Calculated properties

- Mg5Co9P7 (P-6): r²SCAN mean density of states in a window of roughly ±0.4 eV centred on E_F 0.610 states/eV per atom
- Sn5Se6Te4 (P3m1): r²SCAN mean density of states in a window of roughly ±0.4 eV centred on E_F 0.299 states/eV per atom
- Ti3PtSi4 (P21/m), +2.4% uniaxial strain along [100]: GGA-PBEsol mean density of states in a window of roughly ±0.4 eV centred on E_F 0.520 states/eV per atom
- Cd6SSe2Te3 (C2/m): GGA-PBEsol mean density of states in a window of roughly ±0.4 eV centred on E_F 0.260 states/eV per atom
- Nb3MoS8 (Pmm2): vdW-DF-C09 (remark: doubtful) mean density of states in a window of roughly ±0.4 eV centred on E_F 0.580 states/eV per atom
- HfW2TiSi4 (Pm): rSCAN mean density of states in a window of roughly ±0.4 eV centred on E_F 0.530 states/eV per atom
- Ag2Ni3SbO8 (R-3m): GGA-PBEsol mean density of states in a window of roughly ±0.4 eV centred on E_F 0.452 states/eV per atom, near-E_F spin polarization 68.53 %, maximum spin magnetic moment on a single atom 0.770 μ_B
- delta-MoN (P63mc), -1.5% biaxial strain in the (0001) plane, other dimensions held: revPBE mean density of states in a window of roughly ±0.4 eV centred on E_F 0.409 states/eV per atom
- Pt4Se7Te (Cm): r2SCAN+D3(BJ) mean density of states in a window of roughly ±0.4 eV centred on E_F 0.250 states/eV per atom
- NbW2MoSe8 (Imm2), +1.5% biaxial strain in the (010) plane: r²SCAN (remark: doubtful) mean density of states in a window of roughly ±0.4 eV centred on E_F 0.259 states/eV per atom
- HfZr2N3 (C2/m), Immm order: DFT-LDA mean density of states in a window of roughly ±0.4 eV centred on E_F 0.313 states/eV per atom
- magnesium ferrite (MgFe2O4) (Fd-3m): DFT-LDA (remark: not the ground state) mean density of states in a window of roughly ±0.4 eV centred on E_F 0.488 states/eV per atom, near-E_F spin polarization 2.15 %, maximum spin magnetic moment on a single atom 4.092 μ_B; vs lab value: ordered moment = 2.48 μB (spinel, for Fe, Fe3+ on octahedral B site, 14 mol% Mg on A sites, neutron diffraction)